Simulation summary

[DFT (r2SCAN)] Na6Ga5As5O3 (R3m): volumetric mass density = 4.17 g/cc, energy above the lowest-energy combination of other phases = 25 meV per atom, cohesive energy = 3.28 eV per atom
[DFT (r2SCAN)] Eu2C6HS (P3m1): maximum atomic magnetic moment μ_max = 6.73 μB, μ_0M_s = 1.21 T, magnitude of the spin polarization at the Fermi level = 29 %, FM stabilisation energy against the most favourable competing order = 5 meV per magnetic atom
[r2SCAN+U] CrF4 (P21/c): maximum atomic magnetic moment μ_max = 1.59 μB, μ_0M_s = 0.00 T, FM stabilisation energy against the most favourable competing order = -2 meV per magnetic atom
[PBE+U] La2CoO4 (I4/mmm): magnetic moment per atom = 0.0 μB/atom
[DFT (r2SCAN)] LiAl11P10Te2 (P1): mean atomic volume = 22 Å3/atom
[DFT (r2SCAN)] Mn2TlSbTe (I4mm): maximum atomic magnetic moment μ_max = 4.17 μB, μ_0M_s = 0.00 T, FM stabilisation energy against the most favourable competing order = -336 meV per magnetic atom
[PBEsol, harmonic] Na2(NO2)(NO3) (P1): lowest non-acoustic phonon frequency at Γ using the PBEsol functional (negative values denote imaginary modes) = 60 cm⁻¹, ω_max(Γ) (PBEsol, no NAC) = 1413 cm⁻¹, min ω_ph(q) over cell-doubling q (PBEsol, < 0 if imaginary) = 9 cm⁻¹, upper edge of the PBEsol phonon spectrum = 1461 cm⁻¹
[DFT (r2SCAN)] VRh (Pm-3m): volumetric mass density = 9.17 g/cc, energy above the lowest-energy combination of other phases = 145 meV per atom, cohesive energy = 5.35 eV per atom, N(E_F) = 1.08 per eV per atom